When Bi2AuPuO8 (space group P-1) is calculated with r2SCAN+U, the local magnetic moment on Pu is 1.01 μB.